HfSiO4 in I41/amd, P on Si's site next to Ti on Hf's site, charge 0, C2v symmetry, local vibrational mode: the highest of 2 by r2SCAN meta-GGA (remark: may lie within the host's longitudinal optical band) → KE(O)/KE(mode) for O at 1.52 Å from defect P (higher ratio of 2 such atoms) 0.27, fraction of the mode's kinetic energy localized on the defect's P atom 0.26, KE(O)/KE(mode) for O at 1.52 Å from defect P (lower ratio of 2 such atoms) 0.16, KE(O)/KE(mode) for O at 1.56 Å from defect P (higher ratio of 2 such atoms) 0.03, KE(O)/KE(mode) for O at 1.56 Å from defect P (lower ratio of 2 such atoms) 0.03, angle between the c axis and the displacement of the defect P atom 8 deg
indium phosphide (InP), Cd–P defect pair (Cd_In–P_In), charge -1, C1 symmetry, local vibrational mode: the 5th highest of 10, mostly of atoms other than the defect's P, in a phonon gap by r2SCAN meta-GGA → squared amplitude of the mode's normalized mass-weighted eigenvector on one P atom 2.23 Å from the defect's P 0.59, squared amplitude of the mode's normalized mass-weighted eigenvector on one P atom 2.26 Å from the defect's P 0.10, squared amplitude of the mode's normalized mass-weighted eigenvector on one P atom 2.28 Å from the defect's P 0.04, fraction of the mode's kinetic energy localized on the defect's P atom 0.04, squared amplitude of the normalized mass-weighted eigenvector on a P atom close to the defect 0.03
hafnium oxide (HfO2) in Pca21, No. 29, Sr–H defect pair (Sr_Hf–H_i), charge -3, C1 symmetry, local vibrational mode: the highest of 3 by r2SCAN meta-GGA → fraction of the mode's kinetic energy localized on the defect's H atom 0.98
bixbyite indium oxide, N–Si defect pair (N_O–Si_In), charge +4, C1 symmetry, local vibrational mode: the 2nd highest of 6 found about its light atoms, mainly a stretch of O-Si by r2SCAN meta-GGA (remark: the defect has a further local mode, which wasn't calculated) → modal KE fraction (O neighbour, 1.61 Å from defect Si) 0.44, fraction of the mode's kinetic energy localized on the defect's Si atom 0.41, modal KE fraction (O neighbour, 1.64 Å from defect Si) 0.08, fraction of the mode's kinetic energy localized on the defect's N atom 0.04, vibration angle of the defect's Si atom from a ⟨110⟩ direction 17 deg
gallium nitride (GaN), Cd–Si defect pair (Cd_Ga–Si_Ga), charge 0, C1 symmetry, local vibrational mode: the 4th highest of 10 found about its light atoms, mainly a stretch of N-Si by r2SCAN meta-GGA (remark: the defect has a further local mode, which wasn't calculated; may lie within the host's longitudinal optical band) → modal KE fraction (N neighbour, 1.79 Å from defect Si) 0.44, fraction of the mode's kinetic energy localized on the defect's Si atom 0.14, modal KE fraction (nearby N, maximum of 3 values) 0.04, fraction of the mode's kinetic energy on a nearby N atom (2nd largest contribution among 3 such atoms) 0.03, squared amplitude of the normalized mass-weighted eigenvector on a nearby N atom (3rd largest value among 3 such atoms) 0.02
zinc oxide (ZnO), Cu–S defect pair (Cu_Zn–S_O), charge +2, C1 symmetry, local vibrational mode: the highest of 3 found about its light atoms, mainly a stretch of O-S by r2SCAN meta-GGA → modal KE fraction (O neighbour, 1.66 Å from defect S) 0.66, fraction of the mode's kinetic energy localized on the defect's S atom 0.30, angle between the c axis and the displacement of the defect S atom 84 deg
zircon-type ZrSiO4, P–H defect pair (P_Si–H_i), charge 0, Cs symmetry, local vibrational mode: the 3rd highest of 5, a bend or wag of H across its bond to P by r2SCAN meta-GGA (remark: may lie within the host's longitudinal optical band) → fraction of the mode's kinetic energy localized on the defect's H atom 0.83, KE(O)/KE(mode) for O at 1.61 Å from defect P (higher ratio of 2 such atoms) 0.08, KE(O)/KE(mode) for O at 1.61 Å from defect P (lower ratio of 2 such atoms) 0.08, angle between the c axis and the displacement of the defect H atom 90 deg
diamond-cubic Ge in Fd-3m, Al on Ge's site next to interstitial H, at the measured lattice, charge 0, Cs symmetry, local vibrational mode: the 3rd highest of 5 by r2SCAN meta-GGA (remark: the cell may be too small) → fraction of the mode's kinetic energy localized on the defect's Al atom 0.75, higher of the kinetic energy distribution (KED) fractions for the 2 germanium atoms 2.41 Å from the defect's aluminum 0.11, lesser of the fractional contributions to the mode kinetic energy from the 2 Ge neighbours 2.41 Å away from the Al of the defect 0.11, fraction of the mode's kinetic energy localized on the defect's H atom 0.02, vibration angle of the defect's Al atom from a ⟨110⟩ direction 1 deg
theta-alumina, vacancy–H defect pair (V_Al–H_i), charge 0, C1 symmetry, local vibrational mode: the only one, mainly a stretch of O-H by r2SCAN meta-GGA → fraction of the mode's kinetic energy localized on the defect's H atom 0.94, modal KE fraction (O neighbour, 0.97 Å from defect H) 0.06
HfZrO4 in Pc, N on O's site next to Sc on Hf's site, polar orthorhombic phase, Hf and Zr in alternate (001) planes, charge +3, at a 3-fold site of O, C1 symmetry, local vibrational mode: the 2nd highest of 2, an asymmetric O-N-O stretch by r2SCAN meta-GGA → fraction of the mode's kinetic energy localized on the defect's N atom 0.58, modal KE fraction (O neighbour, 1.37 Å from defect N) 0.20, modal KE fraction (O neighbour, 1.35 Å from defect N) 0.17
molybdenite (molybdenum disulfide) in P63/mmc, No. 194, C–vacancy defect pair (C_S–V_S), 2H polytype, at the measured lattice, charge -1, Cs but nearly C3v symmetry, local vibrational mode: the 2nd highest of 3 by r2SCAN meta-GGA → fraction of the mode's kinetic energy localized on the defect's C atom 0.93, kinetic energy distribution (KED) fraction for one molybdenum atom 1.96 Å from the defect's carbon 0.05, angle between the c axis and the displacement of the defect C atom 87 deg
zinc selenide (ZnSe), Li–N defect pair (Li_Zn–N_Se), charge -1, C3v symmetry, local vibrational mode: the highest of 3, 2-fold degenerate by r2SCAN meta-GGA (remark: the cell may be too small) → fraction of the mode's kinetic energy localized on the defect's N atom 0.92, fraction of the mode's kinetic energy on a Zn atom 1.98 Å from the defect's N atom (largest fraction among 3 such atoms) 0.03, fraction of the mode's kinetic energy on a Zn atom 1.98 Å from the defect's N atom (2nd largest fraction among 3 such atoms) 0.03, fraction of the mode's kinetic energy on a Zn atom 1.98 Å from the defect's N atom (3rd largest fraction among 3 such atoms) 0.03
4H-silicon carbide in P63mc, No. 186, Mg–C defect pair (Mg_Si–C_i), 4H polytype, charge +1, Cs symmetry, local vibrational mode: the 8th highest of 8, in a phonon gap by r2SCAN meta-GGA → kinetic energy distribution (KED) fraction for one carbon atom 2.11 Å from the defect's magnesium 0.24, fraction of the mode's kinetic energy localized on the defect's C atom 0.12, E_kin(atom)/E_kin(mode) for C at 1.68 Å from the defect's C (higher ratio of 2 such atoms) 0.11, mode KE fraction on a C neighbor at 1.68 Å from the defect C (lower value of 2 such neighbors) 0.09, squared amplitude of the mode's normalized mass-weighted eigenvector on one C atom 1.52 Å from the defect's C 0.04, higher of the kinetic energy distribution (KED) fractions for the 2 silicon atoms 2.54 Å from the defect's magnesium 0.04
CuAu-I ordered In0.5Ga0.5As in P-4m2, No. 115, vacancy–H defect pair (V_Ga–H_i), In and Ga in alternate (001) planes (the real alloy is mostly random), charge -2, Cs symmetry, local vibrational mode: the 2nd highest of 3, a bend or wag of H across its bond to As by r2SCAN meta-GGA → fraction of the mode's kinetic energy localized on the defect's H atom 0.97, angle between the c axis and the displacement of the defect H atom 37 deg
gallium arsenide (GaAs), N–H defect pair (N_As–H_i), charge 0, C3v symmetry, local vibrational mode: the highest of 4, mainly a stretch of N-H by r2SCAN meta-GGA → fraction of the mode's kinetic energy localized on the defect's H atom 0.93, fraction of the mode's kinetic energy localized on the defect's N atom 0.07, vibration angle of the defect's H atom from a ⟨111⟩ direction 0 deg
aluminum arsenide (AlAs), Be–H defect pair (Be_Al–H_i), charge 0, C3v symmetry, local vibrational mode: the highest of 5, mainly a stretch of As-H by r2SCAN meta-GGA → fraction of the mode's kinetic energy localized on the defect's H atom 0.99, vibration angle of the defect's H atom from a ⟨111⟩ direction 0 deg